Simulation summary

## HfO2 (Pca21), vacancy of O, charge -1, spin 1/2, on the O site with 4 Hf at a mean 2.18 Å, about C1 symmetry, nucleus: Hf with 6 O at 2.05 to 2.23 Å, 3.22 Å from the atom with the most spin
DD-PBE0 on HSE06 geometries results
remark: the electron may be partly the host's own
net spin within the atom's Voronoi cell: 0.124 electrons

## gaseous Au(PH3), name: (phosphine)gold
binary-encounter-Bethe (BEB) theory on Hartree-Fock orbitals with an ωB97M-V threshold results
remark: not checked against measurements; Hartree-Fock's electronic state may differ from DFT's
total EI cross section (50 eV): 10.6 Å²
total EI cross section (70 eV): 10.8 Å²
total EI cross section (100 eV): 10.4 Å²
total EI cross section (200 eV): 8.19 Å²
total EI cross section (500 eV): 4.82 Å²
total EI cross section (1000 eV): 2.93 Å²